Computed values

HSE06 (relaxed in HSE06) run on F_O in a-InGaZnO4, O site, original bond lengths 2.02 Å (Ga) and 2.11, 2.16, 2.29 Å (In) (remark: a learned potential made the glass; not checked against measurements; one site in one model) finished: energy change on filling the oxygen vacancy from ½F2 (charge 0 before and +1 after, Fermi level at the conduction band edge, negative if favourable) = -4.61 eV, energy change on filling the oxygen vacancy from ½F2 (charge +2 before and +1 after, Fermi level at the conduction band edge, negative if favourable) = -4.05 eV